DFT results

Within LAK on r2SCAN geometries, an O atom (bonded to 2 Ga and 1 Zn; 2.74 Å from the defect) at an O vacancy holding one H (charge +1; as H on metal; the missing O was bonded to 1 Ga and 2 Zn; nearest metals Ga at 1.8 Å, Zn at 2.1 Å, Zn at 2.8 Å, In at 3.1 Å and Ga at 3.7 Å) in reduced-density amorphous InGaZnO₄ (ρ = 4.75 g cm⁻³) (remark: such values missed their lab check; a learned potential made the glass) is found to have a ¹⁷O quadrupole coupling C_Q (eQV_zz/h) of 5.05 MHz.
An O atom (bonded to 3 In; 3.95 Å from the defect) at interstitial H (charge -1; as H on metal; nearest metals In at 1.8 Å, In at 2.0 Å, Ga at 2.8 Å, In at 3.1 Å and Zn at 3.2 Å) in amorphous phase of In-Ga-Zn-O with 2:2:1 cation stoichiometry was studied in HSE06 on r2SCAN geometries (remark: such values missed their lab check; a learned potential made the glass; usually not the lowest form at this charge), where its ¹⁷O quadrupole coupling C_Q (eQV_zz/h) equals 5.13 MHz.
Within r2SCAN, an O atom (bonded to 1 In, 1 Ga and 1 Zn; 2.77 Å from the defect) at an O vacancy holding one H (charge +1; as H on metal; the missing O was bonded to 1 In and 2 Ga; nearest metals In at 1.9 Å, Ga at 2.4 Å, Ga at 2.7 Å, Zn at 3.2 Å and Zn at 3.3 Å) in amorphous phase of In-Ga-Zn-O with 2:1:1 cation stoichiometry (remark: such values missed their lab check; a learned potential made the glass) is found to have a ¹⁷O quadrupole coupling C_Q (eQV_zz/h) of 5.12 MHz and an electric-field-gradient (EFG) asymmetry η of 0.65.
An O atom (bonded to 2 In and 1 Ga; to 2 In and 2 Ga without the defect; 3.91 Å from the defect) at interstitial H (charge +1; as a hydroxyl; nearest metals In at 2.7 Å, In at 2.7 Å, Ga at 2.8 Å, In at 2.8 Å and In at 2.9 Å) in amorphous In-Ga oxide (In:Ga = 1:1) was studied in HSE06 on r2SCAN geometries (remark: such values missed their lab check; a learned potential made the glass; includes a lasting rearrangement of the glass), where its ¹⁷O quadrupole coupling C_Q (eQV_zz/h) equals 5.10 MHz.
Within HSE06 on r2SCAN geometries, an O atom (of a hydroxyl; neighbours In at 2.12 Å (which has 5 O), In at 2.17 Å (5 O); H at 0.981 Å; 0.98 Å from the defect) at interstitial H (charge -1; as a hydroxyl; nearest metals In at 2.5 Å, In at 2.6 Å, In at 2.8 Å, Zn at 2.8 Å and Ga at 3.0 Å) in amorphous phase of In-Ga-Zn-O with 1:1:2 cation stoichiometry (remark: such values missed their lab check; a learned potential made the glass; metals trap two of the electrons, and in HSE06 such forms are almost never as stable as charge +1; includes a lasting rearrangement of the glass) is found to have a ¹⁷O quadrupole coupling C_Q (eQV_zz/h) of 6.27 MHz and an electric-field-gradient (EFG) asymmetry η of 0.65.
An O atom (of a hydroxyl; neighbours Ga at 2.04 Å (which has 5 O), In at 2.28 Å (5 O), In at 2.34 Å (6 O); H at 0.979 Å; 0.98 Å from the defect) at interstitial H (charge +1; as a hydroxyl; nearest metals Ga at 2.5 Å, Zn at 2.6 Å, In at 2.7 Å, In at 2.9 Å and In at 3.1 Å) in amorphous phase of In-Ga-Zn-O with 3:1:1 cation stoichiometry was studied in r2SCAN (remark: such values missed their lab check; a learned potential made the glass), where its ¹⁷O quadrupole coupling C_Q (eQV_zz/h) equals -5.66 MHz and its electric-field-gradient (EFG) asymmetry η equals 0.63.
Within HSE06 on r2SCAN geometries, an O atom (bonded to 2 In and 1 Zn; 3.08 Å from the defect) at interstitial H (charge -1; as H on metal; nearest metals In at 1.9 Å, Ga at 2.0 Å, Ga at 2.1 Å, Ga at 2.8 Å and Zn at 3.4 Å) in amorphous In-Ga-Zn oxide (In:Ga:Zn = 4:2:3) (remark: such values missed their lab check; a learned potential made the glass; usually not the lowest form at this charge) is found to have a ¹⁷O quadrupole coupling C_Q (eQV_zz/h) of 4.99 MHz.
Within r2SCAN with semicore states, an O atom (bonded to 3 Ga at 1.87 to 1.96 Å) in amorphous-phase Ga₂O₃ (pristine structure from quench run 2) (remark: such values missed their lab check; a learned potential made the glass) is found to have a ¹⁷O quadrupole coupling C_Q (eQV_zz/h) of 5.57 MHz.